Calculated properties

ZrRhAs in F-43m / r2SCAN / me*: 0.37 mₑ
monoclinic Sr2CdTeO6 in C2/m, #12 / LDA / me*: 0.37 mₑ
HfNiGe in F-43m / HSE06 / me*: 0.47 mₑ
trigonal IrSF in P3m1, #156 / rVV10 / me*: 1.19 mₑ
monoclinic WMoSSe3 in Pm, #6 / r²SCAN+D3(BJ) (remark: doubtful) / me*: 0.65 mₑ
BaSn2O3 in Imma / MS-B86bl / me*: 0.25 mₑ
InAlTe2S in Cm / r²SCAN+D3(BJ)-ATM (remark: doubtful) / me*: 0.25 mₑ
tetragonal Sc2InAlN4 in P4mm, #99 / MS-PBEl / me*: 0.30 mₑ